Computed values

| compound | space group | theory | density of states within about 0.2 eV of the Fermi level [states/eV per atom] |
|---|---|---|---|
| Sc3Ru2Ni | Cmmm | r2SCAN+rVV10 | 0.438 |